r2SCAN+rVV10 predicts that CsLuCuSe3 (space group P21/m) has a mean Bader charge (Cs) of 0.80 e, a mean Bader charge (Lu) of 1.89 e, a mean Bader charge (Cu) of 0.45 e and a mean Bader charge (Se) of -1.05 e. r2SCAN meta-GGA gives Ti₄Ta₂C₃Sb₃ (space group C2/c) a mean Bader charge (Ti) of 1.49 e, a mean Bader charge (Ta) of 1.46 e, a mean Bader charge (C) of -2.05 e and a mean Bader charge (Sb) of -0.91 e. r2SCAN+rVV10 gives C₁₆H₁₆BClFeO₃ (space group P1̄) a mean Bader charge (Fe) of 0.70 e, a mean Bader charge (H) of 0.05 e, a mean Bader charge (B) of 1.48 e, a mean Bader charge (C) of 0.10 e, a mean Bader charge (O) of -1.28 e and a mean Bader charge (Cl) of -0.74 e. r2SCAN+U predicts that ScTaV₂O₆ (space group R3) has a mean Bader charge (Sc) of 2.07 e, a mean Bader charge (Ta) of 2.94 e, a mean Bader charge (V) of 1.58 e and a mean Bader charge (O) of -1.36 e. r2SCAN meta-GGA gives CaPd₃Bi₃ (space group C2/m) a mean Bader charge (Ca) of 1.41 e, a mean Bader charge (Pd) of -0.56 e and a mean Bader charge (Bi) of 0.09 e. r2SCAN meta-GGA gives Sc4PtCu2Al (space group R-3m) a mean Bader charge (Sc) of 1.51 e, a mean Bader charge (Pt) of -2.42 e, a mean Bader charge (Cu) of -1.26 e and a mean Bader charge (Al) of -1.07 e. r2SCAN+rVV10 predicts that InTe (space group P4/m) has a mean Bader charge (In) of 0.59 e and a mean Bader charge (Te) of -0.59 e. r2SCAN+rVV10 gives RbNaZn₂Sb₂ (space group P3̄m1) a mean Bader charge (Rb) of 0.75 e, a mean Bader charge (Na) of 0.84 e, a mean Bader charge (Zn) of 0.17 e and a mean Bader charge (Sb) of -0.96 e.